{"compound": "ZrO2 with the monoclinic P21/c structure, Be acceptors on 3.12% of the cation sublattice, O-site vacancies (1.56%) providing charge compensation", "system": "polar-phase (001) in-plane lattice, ε∥ = -2%, this phase in its lowest-energy epitaxial orientation, single quasirandom Zr31BeO63 supercell", "method": "DFT (LDA)", "remark": "not checked against measurements", "mean static relative permittivity at constant strain": 18.6, "static relative permittivity perpendicular to the film plane, strain held fixed, long axis along the normal and twofold axis lying in the plane": 16.0, "average ion-clamped dielectric constant ε∞": 5.24, "minimum principal static dielectric constant (clamped, constant strain)": 15.9, "intermediate principal static κ at fixed strain": 19.7, "largest principal low-frequency dielectric constant, clamped (fixed strain)": 20.2}